When tetragonal intermetallic Y2PtIn(110) surface (P4/mmm) (12.5 Å film) is calculated with HISS, the density of states within about 0.2 eV of the Fermi level is 0.544 states/eV per atom.